Simulation summary

compound  symmetry  functional  a-axis refractive index at 589 nm  refractive index at 589 nm for light polarized along b  refractive index nc at 589 nm
Li2AgBr3  Imm2  r2SCAN+rVV10 shifted to the HSE06 gap  1.80  1.81  1.81